{"formula": "Ir2Pd3 intermetallic", "sg": "Immm, orthorhombic", "case": "sheared by +2.4% between the [001] and [100] axes", "xc": "DFT (PBEsol)", "density of states within about 0.2 eV of the Fermi level [states/eV per atom]": 1.337, "energy relative to the unstrained cell [meV/atom]": 2.093, "shear stress [GPa]": 1.951}
{"formula": "niobium diantimonide (NbSb2)", "sg": "C2/m, monoclinic", "case": "-3.6% isotropic strain within the (010) plane", "xc": "DFT (PBEsol)", "density of states within about 0.2 eV of the Fermi level [states/eV per atom]": 0.204}
{"formula": "ordered VSe1.5S0.5", "case": "2D sheet", "xc": "PW91", "density of states within about 0.2 eV of the Fermi level [states/eV per atom]": 0.654, "spin polarisation near the Fermi level [%]": -16.57, "largest spin moment on one atom [μB]": 0.564}
{"formula": "ordered TiS1.5Se0.5", "case": "2D sheet", "xc": "DFT (PBEsol)", "remark": "doubtful", "density of states within about 0.2 eV of the Fermi level [states/eV per atom]": 0.186}